DFT (PBEsol) gives V4CrNi (P4/mmm) a density of states N(E) averaged over approximately EF ± 0.2 eV of 1.238 states/eV per atom, a Voigt–Reuss–Hill shear modulus of 54.87 GPa, a VRH Young's modulus of 151.9 GPa, a c11 of 315.9 GPa, a c12 of 186.6 GPa and a c13 of 164.1 GPa.
OFR2 predicts that orthorhombic FeRuB2 (Imm2) has a density of states N(E) averaged over approximately EF ± 0.2 eV of 0.442 states/eV per atom and a Fermi velocity averaged over the Fermi surface of 3.996 10⁵ m/s.
hybrid DFT (HSE06) predicts that triclinic CuAl5 (P-1) has a density of states N(E) averaged over approximately EF ± 0.2 eV of 0.281 states/eV per atom.
r2SCAN+SOC predicts that trigonal Pd2Tl3 (P-3m1) ((10-10) plane strained biaxially by -2.4%, remaining dimensions unchanged) has a density of states N(E) averaged over approximately EF ± 0.2 eV of 0.269 states/eV per atom.
HISS+SOC gives orthorhombic BaCaIrAgN (Imma) (+1% (001) biaxial strain) a density of states N(E) averaged over approximately EF ± 0.2 eV of 0.396 states/eV per atom, a strain energy Es of 2.779 meV/atom and an average of the two in-plane principal stresses (tension taken as positive) of 2.000 GPa.
hybrid DFT (HSE06) gives rhombohedral Na2PdO2 (R-3m) a density of states N(E) averaged over approximately EF ± 0.2 eV of 0.209 states/eV per atom.
DFT-LDA gives tetragonal Zr4ZnSn (I422) a density of states N(E) averaged over approximately EF ± 0.2 eV of 1.118 states/eV per atom.
DFT (PBEsol) predicts that tetragonal Sc2S (P4/nmm) has a density of states N(E) averaged over approximately EF ± 0.2 eV of 0.844 states/eV per atom.
optB86b-vdW gives hexagonal LuC8 (P6/mmm) (lattice fixed to that of LaC8) a density of states N(E) averaged over approximately EF ± 0.2 eV of 0.263 states/eV per atom.
DFT-LDA predicts that tetragonal RhNi4Al5 (P4/mmm) has a density of states N(E) averaged over approximately EF ± 0.2 eV of 0.382 states/eV per atom.
TM gives tetragonal TiPd2In (P4/mmm) a density of states N(E) averaged over approximately EF ± 0.2 eV of 0.556 states/eV per atom and a Fermi velocity averaged over the Fermi surface of 3.496 10⁵ m/s.
OFR2 gives hexagonal AuAl (P63/mmc) a density of states N(E) averaged over approximately EF ± 0.2 eV of 0.324 states/eV per atom and a Fermi velocity averaged over the Fermi surface of 11.18 10⁵ m/s.